formula; symmetry; case; functional; remark; result; measured
IrO2; P42/mnm; -; PET-OMAD-S (machine-learned potential); without LO-TO splitting; top zone-centre optical mode 774 cm⁻¹; highest zone-centre phonon = 752 cm⁻¹ (rutile, A1g, highest of Raman-active modes only, Raman scattering)
zinc-blende CdS; F-43m; +4.5% biaxial strain in the (001) plane; GW (G₀W₀@PBE); -; calculated minimum direct energy gap 1.666 eV; unstrained CdS (sphalerite, F-43m): band gap = 2.42 eV (298 K)